HSE06 ΔSCF on r²SCAN+rVV10 geometries run on fluorinated (-111) surface of monoclinic HfO2 with 18.3 F atoms per nm², surface Hf atom (bonded to 3 O and 4 F, and to F of the adsorbate; 2.2 Å below the adsorbate-free surface's top heavy atom) beside intact adsorbed WF6, adsorbed at an areal density of 0.76/nm² (remark: its lab check passed, but had no case like this; the surface is metastable, as it has a lower form; its calibration, in a metal, may not carry over; a bond of the surface opens; less sure for a transition metal in a compound) finished: EB(Hf 4f7/2) (adsorbate-free surface E_vac = 0, calibrated to one experimental line) = 25.03 eV
harmonic transition-state theory on RPBE//rev-vdW-DF2 run on the reaction Al(N(CH3)2)2(EtCp)* → Al(N(CH3)2)2* + (EtCp)* on Al/Co-terminated CoAl(110) (remark: an adsorbate's ring lies on the surface, and has nearly left its metal) finished: lg(k_fwd/s⁻¹) at 200 °C = 12.8, lg(k_fwd/s⁻¹) at 300 °C = 13.0, lg(k_fwd/s⁻¹) at 400 °C = 13.1
r²SCAN+rVV10 run on polar orthorhombic (Pca21) ZrO2 with Ba on 3.12% of the cation sites and W on 3.12% of the cation sites, no applied stress, random alloy modelled by one Zr30BaWO64 SQS, single-domain, axis convention: 1 the longest axis, 3 parallel to P on the fluorite-referenced branch (remark: not checked against measurements; uncertain, as one strain is very soft) finished: piezoelectric charge coefficient (d33) = -3.9 pm/V, piezoelectric charge coefficient (d31) = -6.7 pm/V, piezoelectric charge coefficient (d32) = -1.9 pm/V, piezoelectric charge coefficient (d15) = -4.0 pm/V, piezoelectric charge coefficient (d24) = 10.3 pm/V
HISS run on H_i in the interfacial region of GeO2 on Ge(111), 2.2 Å into the amorphous GeO2 from interface 1, bonded to 1 O at charge +1, bonded to 1 O at charge -1, Fermi level at the VBM of Ge, against H2 molecules (remark: one site in one model; the H stays a proton, with its electrons on the stack's own atoms; not checked against measurements) finished: ΔEf, charge state 0 = 0.67 eV, ΔEf, charge state -1 = 1.48 eV
r2SCAN run on Zr diffusion along the Σ5 (210)[001] symmetric tilt grain boundary in fcc Cu (remark: this method missed its lab check) finished: relative stability of substitutional Zr (energy above the lowest-energy Zr state there) = 0.40 eV, energy of the Zr_Cu–v_Cu pair above the most favourable Zr configuration there = 0.00 eV, E(Zr interstitial or interstitialcy) − E(most stable Zr state there) = 0.52 eV
r²SCAN on HSE06 geometries run on BN [F-43m], silicon-on-boron substitution complexed with a silicon-on-boron substitution, charge +1, spin 1/2, about C2v symmetry, nucleus: Si with 4 N at 1.70 to 1.73 Å, part of the defect and with the most spin, mean of 2 alike finished: atomic spin population (Voronoi partitioning) = 0.211 electrons
transition-state theory on r²SCAN+rVV10 run on pristine β-Mo2N(001), etch step CF4(g) → CF3 (on 3 Mo) + F (on 1 Mo) (CF4 breaking its C-F bond), 1.44 nm^2 surface supercell (remark: not checked against measurements; its electronic state is in doubt; r2SCAN+rVV10's magnetism here may be an artefact; the surface is metastable, as it has a lower form) finished: log10 of the reaction rate per free site (s⁻¹) from the gas at 1 Torr and 25 °C = -8.7, log10 of the reaction rate per free site (s⁻¹) from the gas at 1 Torr and 250 °C = -3.5, log10 of the reaction rate per free site (s⁻¹) from the gas at 1 Torr and 600 °C = -0.5, base-10 logarithm of the forward rate constant in s⁻¹ at 25 °C, with the adsorbed state as the initial state = -2.9, base-10 logarithm of the forward rate constant in s⁻¹ at 250 °C, with the adsorbed state as the initial state = 3.9, base-10 logarithm of the forward rate constant in s⁻¹ at 600 °C, with the adsorbed state as the initial state = 7.6
PBEsol ΔSCF on r²SCAN+rVV10 geometries run on hydroxylated α-cristobalite SiO2(101) (single silanols, 4.9 OH/nm²), O atom (in C4H12NO3Si; bonded to H and O; donating an H bond to O) of the adsorbed product of the step O-SiH2(NEt2)* + O3 → O-SiH2(NEtCHMe-OOOH)* (earlier: SiH2(NEt2)2 binds at O-H and loses NEt2 as HNEt2), adsorbed at an areal density of 0.61/nm² (remark: not checked against measurements; the product may have lower forms; less sure, as electrons probably drifted into a level that the hole pulls down) finished: O 1s binding energy minus that of O bonded to O in gaseous O3 = -2.45 eV
HSE06 (partly with r²SCAN force constants) + T-matrix and Boltzmann transport run on baddeleyite (ZrO2), iron-on-zirconium substitution, charge -1, 5 unpaired electrons, no free-carrier scattering, 1×10²⁰ defects/cm³, axes a < b < c (remark: the same calculation in r2SCAN missed its lab check on dopants that give free carriers; the defect's scattering is probably a little low; leaves out scattering by the defect's spin or reorientation; the host's anharmonic force constants fit less well than usual) finished: κph (∥ a, 300 K) = 9.27 W/m-K, κph (∥ b, T = 300 K) = 9.99 W/m-K, lattice thermal conductivity perpendicular to the ab plane at 300 K = 8.25 W/m-K
RPBE run on MoSi2 [P6222], C40 structure (remark: treated as a metal, though r2SCAN gives it a small gap) finished: lattice parameter a = 4.630 angstrom, lattice parameter c = 6.634 angstrom
r²SCAN+rVV10//rev-vdW-DF2 run on reaction Ir(EtCp)(chd)* + H* → Ir(chd)* + EtCpH* on Ir(211) precovered with 5.5 H per nm², 1.82 nm² cell, EtCpH: 1-ethylcyclopentadiene, chd: 1,3-cyclohexadiene (remark: the same calculation in rev-vdW-DF2 missed its lab check on clean surfaces' barriers; an adsorbate's ring lies on the surface, and has nearly left its metal) finished: activation energy relative to the separately adsorbed reactants = 1.92 eV
RPBE on r²SCAN+rVV10 geometries run on a shorted capacitor of polar (Pca21) Hf0.5Zr0.5O2 (001) between Hf(0001) electrodes, 8 cation planes thick, ordered alloy, hcp Hf strained to fit the film, abrupt single-domain model, polarization counted from cubic fluorite, polarized from bottom to top, with one O moved from the film's outermost layer into the electrode at the bottom interface, one per 79 Å², neutral cell (remark: the same calculation in r2SCAN+rVV10 missed its lab check; the electrode is strained by up to 5.1%) finished: O transfer energy from the film into the electrode = 0.35 eV